Calculated properties

## Li3Ni2(0001) surface (R-3m)
PET-MAD, on structures that it relaxed and DFT didn't results
remark: on (0001), with the saddle 0.35 eV below the gas
barrier to splitting gaseous N2 by a learned potential, which relaxed the structures: 0.00 eV